Compound  Symmetry  Case  Method  Remark  Result
LaNiCuGa  R3m  (11-20) surface, 10.5 Å film  LDA  -  work function 3.76 eV
As₂GeTe₄  R-3m  copper atom occupying a germanium lattice site (Cu_Ge), substituted fraction x = 1/4  r2SCAN+rVV10  -  lattice constant a 4.060 Å; lattice constant c 39.35 Å; mean distance from the doped site to its 6 nearest neighbours 2.807 Å; change in volume per atom -3.633 %
MgRh₃B (magnesium rhodium boride)  Pm-3m  neutral boron monovacancy (V_B), 35-atom supercell  r2SCAN  -  mean outward shift of the defect site's first shell of neighbours -0.128 Å; largest shift of a host atom 0.171 Å
YPtCuGa2  P4/nmm  Sc substituting for Y, 1 in 6  vdW-DF2  doubtful: it includes the strain energy of another functional's geometry  substitution energy 0.80 eV
Br₂CY₂  R-3m  2D sheet, 2-layer  PET-OMAD-S+D3(BJ) (machine-learned potential)  -  cleavage energy 0.47 J/m2
Mn₃Fe₂Co₂ intermetallic  R-3m  -  MEAM (force field)  -  shear modulus (Hill average) 54.07 GPa; Young's modulus (Hill average) 146.3 GPa; elastic constant C11 255.5 GPa; elastic constant C12 126.7 GPa; elastic constant C13 113.8 GPa; elastic constant C33 267.4 GPa
BiAlO3  P4mm  Cd substituting for Al, 1 in 8  HSE06  -  calculated widest gap near the Fermi level 2.856 eV; calculated gap between filled and empty levels 0.000 eV
Ca₄RhAu₃ intermetallic  R-3m  (10-10)-oriented surface, film thickness 7.2 Å  r2SCAN  -  mean distance to the nearest neighbour 2.917 Å; distance between the film's outermost nuclei 5.871 Å; shortest distance between two atoms 2.702 Å